{"formula": "hydroxylated wurtzite ZnO(0001), with 5.6 bridging OH per nm²", "case": "surface Zn atom (bonded to 3 O; 1.5 Å below the adsorbate-free surface's top heavy atom) beside reacted AlMe2Cl (split into C2H6Al (on O) and Cl (on Zn)), coverage 0.92 per nm²", "xc": "HSE06 ΔSCF on r2SCAN+rVV10 geometries", "remark": "its lab check passed, but had no case like this; the slab has an unscreened polarization field; the slab's own field lowers the top's lines by roughly 0.2 eV against the substrate's; other products may be lower", "core-level Zn 2p3/2 binding-energy shift (relative to the substrate's own line) [eV]": 0.83}
{"formula": "bare amorphous InGaZnO4", "case": "surface Zn atom (bonded to 3 O, and to N of the adsorbate; 1.6 Å below the adsorbate-free surface's top heavy atom) beside reacted ZrCp(NMe2)3 (split into C9H17N2Zr (on O and Zn) and C2H6N (on Ga)), coverage 0.86 per nm²", "xc": "PBEsol ΔSCF on r2SCAN+rVV10 geometries", "remark": "its lab check passed, but had no case like this; one small patch, and a learned potential made the glass; other products may be lower", "core-level Zn 2p3/2 binding-energy shift (relative to the substrate's own line) [eV]": -0.06}